First-principles data

tetragonal perovskite barium titanate, biaxially strained by -2% in the (001) plane; HSE06 hybrid DFT; calculated electronic band gap: 3.43 eV [lab value: BaTiO3 (P4mm): band gap = 3.2 eV (undoped)]
Zr2PtNiSi4 in Pm, biaxially strained by +2% in the (001) plane; r2SCAN meta-GGA; calculated electronic band gap: 0.00 eV
Zn6STe5 in Cm, biaxially strained by +1% in the (010) plane; GGA-PBE; calculated electronic band gap: 0.69 eV
CuSn3O4 in P4mm, biaxially strained by +0.5% in the (001) plane; rev-vdW-DF2; calculated electronic band gap: 0.00 eV